DFT results

pyrochlore Sc2Si2O7 [Fd-3m, no. 227] by r2SCAN → hole polaron coupling constant α 4.0, electron Fröhlich coupling constant 5.8
Na3Sr3GaAs4 [P6_3mc, no. 186] by r2SCAN and r2SCAN+rVV10 → static dielectric constant ε0 14.3
β-Mn3Al9Si, calculated at 300 K by r2SCAN → heat-carrier mean free path (median) 28 nm, median group velocity of heat-carrying phonons 4.1 km s⁻¹, median lifetime of heat-carrying phonons 6.3 ps
B3 MgTe by r2SCAN+rVV10 and r2SCAN → elastic stiffness C11 49.0 GPa, elastic stiffness C12 33.5 GPa, elastic stiffness C44 18.9 GPa
CaZrO3 [R3c] by r2SCAN → Zr–O nearest-neighbor distance 2.05 Å, Ca–O nearest-neighbor distance 2.34 Å
BaAu2O4 [I4_1/a, no. 88] by r2SCAN + spin-orbit coupling (remark: The holes are so heavy that they may hop rather than move in bands, which the calculation assumes) → intrinsic conductivity normalised by the relaxation time τ at 900 K 0.00019 ×10¹⁸ per Ω m s
InAsS4 [I-4, no. 82] by r2SCAN+rVV10 and r2SCAN → position of the strongest Raman peak 272 1/cm, percentage of the total Raman spectral area in the strongest line 28, absolute Raman scattering efficiency of the strongest line 2600 ×10⁻⁹ per cm per sr, Raman scattering efficiency integrated over the whole spectrum 9100 ×10⁻⁹ per cm per sr, average high-frequency dielectric constant ε∞ 5.52
Ag2HgSiTeS3 [Cm, no. 8] by r2SCAN+rVV10 and r2SCAN (remark: signs depend on the cell's orientation) → piezoelectric strain constant d11 -5.0 pC/N, piezoelectric strain constant d12 4.0 pC/N, piezoelectric strain constant d13 4.7 pC/N, piezoelectric strain constant d15 21.1 pC/N, piezoelectric strain constant d24 -28.1 pC/N, piezoelectric strain constant d26 5.7 pC/N
NbNiTe5 [Cmcm, no. 63], electron transport by r2SCAN + spin-orbit coupling (remark: The undoped crystal's own electrons and holes change the coefficient by 10 μV/K or more up to 10²⁰ per cm³ at 300 K, up to 10²¹ at 600 K and up to 10²¹ at 900 K, and the second set's often at heavier doping and lower temperature too. Those values hang on the overlap, and on giving electrons and holes the same relaxation time. r2SCAN can close a real gap. HSE06 gives these bands no gap) → Seebeck coefficient (1e+18 cm⁻³ doping, 300 K) 0 μV/K, Seebeck coefficient (1e+19 cm⁻³ doping, 300 K) 0 μV/K, Seebeck coefficient (1e+20 cm⁻³ doping, 300 K) 0 μV/K, Seebeck coefficient (1e+21 cm⁻³ doping, 300 K) 2 μV/K
SrSnOTe [Pnma, no. 62] by r2SCAN+rVV10 and r2SCAN → frequency of the most intense IR-active phonon 517 1/cm, IR intensity of the most intense mode 613 km/mol, combined IR intensity of all vibrational modes 2286 km/mol, highest infrared-active longitudinal optical mode frequency 568 1/cm
Mg2CoH5 [P4/nmm] by r2SCAN (remark: without LO-TO splitting) → ω_max(Γ) 1971 1/cm
NdRh3C [Pm-3m, no. 221] by r2SCAN → critical temperature Tc (Coulomb pseudopotential μ* = 0.10, 4f moments excluded) 0.00 K, critical temperature Tc (Coulomb pseudopotential μ* = 0.16, 4f moments excluded) 0.00 K
ordered In0.5Al0.5Sb [R3m, no. 160] by r2SCAN+rVV10 and r2SCAN (remark: signs depend on the cell's orientation) → piezoelectric tensor component e15 0.07 C/m2, piezoelectric tensor component e22 0.08 C/m2, piezoelectric tensor component e31 0.04 C/m2, piezoelectric tensor component e33 -0.08 C/m2
zircon-type ScPO4 [I4_1/amd, no. 141], calculated at 300 K by r2SCAN → cubic anharmonic force as a percentage of the harmonic force at classical thermal displacements 13, percentage contribution of four-phonon processes to the scattering of heat-carrying phonons 7, 100 × κC/(κP + κC) 4
Na3B20 [Cmmm, no. 65] by r2SCAN → root-mean-square displacement of Na along one axis at 0 K 0.070 Å, root-mean-square displacement of B along one axis at 0 K 0.054 Å
TiFeIrGa [F-43m], at 300 K by r2SCAN → κph 16 W m⁻¹ K⁻¹, isotopically pure lattice thermal conductivity 16 W m⁻¹ K⁻¹, lattice thermal conductivity κL for 100 nm grains 9.7 W m⁻¹ K⁻¹, phonon thermal diffusivity 5.6 mm²/s, CV 2.86 MJ/(m³ K), anharmonic phonon linewidth as a percentage of phonon frequency (weighted by heat capacity) 0.37